SnSrO$_3$ in P2$_1$/c; r2SCAN; elastic stiffness C46: 10.6 GPa